DFT-PBE run on RuCo2Si6 in P-3m1, no. 164 finished: cell volume per atom = 13.6 Å³/atom